{"formula": "ScZr3O", "sg": "Pm-3m, #221", "xc": "HSE", "electronic density of states near the Fermi level (within about 0.4 eV) [states/eV per atom]": 0.720}
{"formula": "ScZrAl", "sg": "I4mm", "case": "Hf substituting for Zr, 1 in 9", "xc": "r²SCAN", "substitution energy [eV]": 0.10}
{"formula": "Sr2Ag3ZnAl4", "sg": "P-4m2, #115", "case": "Pb_Al center (site 1 of 3), 25% Pb", "xc": "GGA-PBEsol", "cell parameter a [Å]": 4.505, "unit-cell edge length c [Å]": 11.06, "mean dopant–neighbour distance over the 4 closest atoms [Å]": 2.819, "change in average atomic volume [%]": 6.230}
{"formula": "Ta3B2", "sg": "P4/mbm, #127", "xc": "DFT-LDA", "electronic density of states near the Fermi level (within about 0.4 eV) [states/eV per atom]": 0.294}
{"formula": "ordered RbCl0.8I0.2", "sg": "C2/m, #12", "case": "(100) face, 13.7 Å film", "xc": "GGA-PBEsol", "surface formation energy [J/m2]": 0.24}
{"formula": "Ir2CoZn", "sg": "R3m", "xc": "MACE-MPA-0 (machine-learned potential)", "softest optical mode frequency at q = 0 (negative if unstable) [cm-1]": 64.21}
{"formula": "TaNbCo3Al3", "sg": "P4mm, #99", "xc": "GGA-PBEsol", "electronic density of states near the Fermi level (within about 0.4 eV) [states/eV per atom]": 0.826, "spin polarization near the Fermi level [%]": 1.45, "maximum local spin moment [μB]": 0.142}
{"formula": "CdAl4AsP3S", "sg": "Pm", "xc": "MS0", "remark": "doubtful: it includes the strain energy of another functional's geometry", "formation energy [eV/atom]": -0.75}
{"formula": "InSiO3", "sg": "P-31m, #162", "xc": "HSE", "calculated energy band gap [eV]": 3.32}
{"formula": "GeAl2O4", "sg": "Ama2, #40", "case": "neutral Al_Ge center, 42-atom cell, from the pure elements", "xc": "DFT-LDA", "remark": "doubtful: it includes the strain energy of another functional's geometry", "energy of formation [eV]": -1.17}
{"formula": "TiMo3S6Se2", "sg": "Pmm2, #25", "xc": "rVV10", "electronic density of states near the Fermi level (within about 0.4 eV) [states/eV per atom]": 0.406}
{"formula": "WTi2IrO8", "sg": "Cmm2, #35", "case": "neutral v_Ti center (site 2 of 2), 24-atom cell", "xc": "PBEsol+DMFT", "largest persistent d-electron local moment in the paramagnet [μB]": 0.019, "max. instantaneous d moment [μB]": 1.182}